Calculated properties

crystal  space group  theory  remark  result
Cs3Fe2Cl9  P6_3/mmc, No. 194  HSE06  -  theoretical least direct gap 3.15 eV
Mg(HSO4)2·H2O  P21/c  HSE06  -  theoretical least direct gap 8.08 eV; theoretical band gap with spin-orbit coupling 8.07 eV
K2CuGeBr5  Cmc2_1, No. 36  HSE06  -  theoretical least direct gap 2.52 eV; theoretical band gap with spin-orbit coupling 2.49 eV
FrDyTe4  P4/nbm, No. 125  HSE06  4f levels left out  theoretical least direct gap 1.34 eV; theoretical band gap with spin-orbit coupling 0.63 eV; theoretical least direct gap with spin-orbit coupling 1.28 eV
TlSc2I6  C2/m, No. 12  HSE06  -  theoretical least direct gap 1.17 eV; theoretical band gap with spin-orbit coupling 1.10 eV
nickel pyrovanadate (Ni2V2O7)  C2/m, No. 12  HSE06  -  theoretical least direct gap 3.35 eV
EuSeO4  Cmcm, No. 63  HSE06  -  theoretical least direct gap 1.58 eV
Cu2HfTe2S  C2/m  HSE06  -  theoretical least direct gap 1.19 eV; theoretical band gap with spin-orbit coupling 0.88 eV; theoretical least direct gap with spin-orbit coupling 1.13 eV
CuMgGe2O6  C2/c, No. 15  HSE06  -  theoretical least direct gap 3.58 eV
BaCeCuSe3  Cmcm, No. 63  HSE06  -  theoretical least direct gap 2.24 eV
Ba2TbTaO6  Fm-3m, No. 225  HSE06  4f levels left out  theoretical least direct gap 4.96 eV; theoretical band gap with spin-orbit coupling 4.85 eV; theoretical least direct gap with spin-orbit coupling 4.85 eV
Cs2EuBr2Cl2  I4/mmm, No. 139  HSE06  -  theoretical least direct gap 3.01 eV
TlCuHfSeS2  Cmcm, No. 63  HSE06  -  theoretical least direct gap 1.44 eV; theoretical band gap with spin-orbit coupling 1.22 eV; theoretical least direct gap with spin-orbit coupling 1.42 eV
Zn7Sb2O12  C2/c  HSE06  -  theoretical least direct gap 2.61 eV; theoretical band gap with spin-orbit coupling 2.61 eV; theoretical least direct gap with spin-orbit coupling 2.61 eV
CsPaOBr4  C2/m, No. 12  HSE06  -  theoretical least direct gap 3.84 eV; theoretical band gap with spin-orbit coupling 3.40 eV; theoretical least direct gap with spin-orbit coupling 3.62 eV
NaU2O2Br6  Immm  r²SCAN+rVV10  -  theoretical least direct gap 0.48 eV; theoretical band gap with spin-orbit coupling 0.44 eV